Relaxed structures from a DFT study of these cases:
- a 2-atom Nb cluster on bare C54-TiSi2(001)
- a single Nb adatom on bare C54-TiSi2(001)
- a 3-atom Nb cluster on bare C54-TiSi2(001)

They can include metastable forms and reference structures, such as a clean host or a free molecule. Learned potentials proposed many of the starting structures, and made any amorphous part.

A slab (Nb3Si64Ti32), relaxed in PBEsol with the first 48 atoms held:
99
Lattice="12.5473 0 0 -1.763 12.492 0 0 0 25" pbc="T T F"
Si 4.962 0.254 2
Ti 2.242 0.781 2
Si 12.07 1.307 2
Si 9.447 1.816 2
Ti 6.727 2.342 2
Si 4.008 2.869 2
Si 1.384 3.377 2
Ti 11.212 3.904 2
Si 8.493 4.43 2
Si 5.869 4.938 2
Ti 3.15 5.465 2
Si 0.43 5.992 2
Si 10.354 6.5 2
Ti 7.634 7.027 2
Si 4.915 7.553 2
Si 2.292 8.062 2
Ti -0.428 8.588 2
Si 9.4 9.115 2
Si 6.776 9.623 2
Ti 4.057 10.15 2
Si 1.338 10.676 2
Si -1.286 11.184 2
Ti 8.542 11.711 2
Si 5.822 12.238 2
Ti 0 0 4.127
Si 9.828 0.527 4.127
Si 7.204 1.035 4.127
Ti 4.485 1.562 4.127
Si 1.765 2.088 4.127
Si 11.689 2.596 4.127
Ti 8.97 3.123 4.127
Si 6.25 3.65 4.127
Si 3.627 4.158 4.127
Ti 0.907 4.684 4.127
Si 10.735 5.211 4.127
Si 8.111 5.719 4.127
Ti 5.392 6.246 4.127
Si 2.673 6.773 4.127
Si 0.049 7.281 4.127
Ti 9.877 7.807 4.127
Si 7.158 8.334 4.127
Si 4.534 8.842 4.127
Ti 1.814 9.369 4.127
Si -0.905 9.896 4.127
Si 9.019 10.404 4.127
Ti 6.299 10.93 4.127
Si 3.58 11.457 4.127
Si 0.956 11.965 4.127
Si 9.881 4.071 6.142
Si 1.784 5.719 6.129
Ti 6.248 0.029 6.228
Ti 11.622 6.292 6.203
Si 1.024 8.264 6.242
Si 7.218 11.993 6.246
Si 3.524 0.529 6.264
Si 0.934 1.031 6.305
Ti 10.769 1.557 6.268
Si 8.006 2.161 6.31
Si 5.39 2.59 6.298
Si -0.018 3.641 6.253
Ti 7.151 4.714 6.29
Si 4.412 5.195 6.328
Si 8.975 6.694 6.293
Si 6.368 7.301 6.323
Ti 3.693 7.823 6.262
Si 10.832 8.835 6.346
Si 5.362 9.961 6.266
Si 2.743 10.384 6.276
Si 9.858 11.476 6.3
Ti 2.681 3.164 6.36
Ti 8.116 9.314 6.436
Ti 0.027 10.903 6.371
Si 0.323 5.17 8.176
Nb 10.218 5.191 8.27
Ti 2.668 6.397 8.297
Si 2.378 9.035 8.346
Si 11.139 0.27 8.448
Ti 8.446 0.835 8.383
Si 5.814 1.249 8.409
Si 3.237 1.645 8.442
Ti 0.313 2.432 8.405
Si 7.965 3.533 8.423
Nb -0.19 7.866 8.393
Ti 5.582 8.736 8.377
Si 7.506 10.911 8.407
Si 4.972 11.339 8.444
Ti 2.326 11.69 8.382
Ti 5.011 3.811 8.492
Si 5.151 6.305 8.497
Ti 7.627 6.449 8.456
Ti 10.318 10.232 8.464
Si -0.498 12.399 8.476
Si 9.844 7.708 8.558
Si 10.252 2.542 8.737
Si 2.426 3.777 9.061
Si 0.311 10.284 9.15
Si 7.982 8.857 9.357
Nb 1.321 5.73 10.313
Si 3.827 5.188 10.351
